Calculated properties

[rev-vdW-DF2] hydroxylated α-cristobalite SiO2(101) (single silanols, 4.9 OH/nm²), band of the Si-O stretch of OH bonded to Si (mixed with the bend of OH bonded to Si; motion of the slab's own bonds; 8 modes per cell) at the reacting site before the step In-O-H* + HfCl4 → In-O-HfCl3* + HCl (earlier: InMe3 binds at O-H and loses Me as CH4, then H2O replaces the grafted group's Me with OH, releasing CH4 (twice)), in-plane cell area of 1.6 nm² (remark: not checked against measurements): infrared intensity (per cell, field normal to the surface) = 400 km/mol